First-principles data

| compound | symmetry | case | method | density of states within about 0.4 eV of the Fermi level [states/eV per atom] |
|---|---|---|---|---|
| Ga1 Ni4 Zr1 | F-43m, #216 | substitutional Cd on the Ga site, on 1 of 4 sublattice sites | r²SCAN+SOC | 0.772 |
| Ni1 Si4 Ta2 Ti1 | Pmm2, #25 | - | DFT-PBEsol | 0.613 |
| Cu5 Pt2 Zn1 | Pbam, #55 | - | HSE12s | 0.162 |
| Ag1 Cu1 In1 Sc1 | F-43m, #216 | substitutional Pt on the Cu site, on 1 of 8 sublattice sites | HISS | 0.280 |
| C1 Ca2 Co1 | I-42d, #122 | substitutional Ba on the Ca site, on 1 of 12 sublattice sites | hybrid DFT (HSE06) | 0.493 |
| C2 N2 Nb1 Ti3 | Pm, #6 | neutral Nb-on-Ti antisite (site 2 of 4), supercell of 32 atoms | OFR2 | 0.360 |
| As2 Ba1 Hf1 | P63/mmc, #194 | neutral Hf interstitial, supercell of 32 atoms | HSEsol | 0.235 |
| InBPAs | Pmm2 | - | DFT-PBEsol | 0.139 |
| Al6 Cu1 Ru7 | P4/mmm, #123 | - | DFT (LDA) | 0.894 |
| Ag2 Mg1 Se4 Te1 | Imma, #74 | substitutional In on the Mg site, on 1 of 4 sublattice sites | OFR2 | 0.205 |
| C2 Ga1 Nb4 | R-3m, #166 | - | TM | 0.447 |
| In1 Mg2 Y3 | P-3m1, #164 | - | SOGGA | 0.873 |
| bcc vanadium metal | - | Li substitutional, on 1 of 32 sublattice sites | DFT-PBEsol | 1.540 |
| In1 Ni3 Se2 Sn1 | R-3m, #166 | substitutional Te on the Se site, on 1 of 8 sublattice sites | DFT-PBEsol | 0.526 |
| tetragonal iron disilicide | - | - | revTPSS | 0.408 |
| In6SSe8 | Cm | - | rVV10 | 0.129 |